First-principles data

Q: What does r2SCAN+rVV10 give for F$_{8}$Hg$_{2}$In (space group C2/m)?
A: The electron effective mass m* is 2.50 m_e.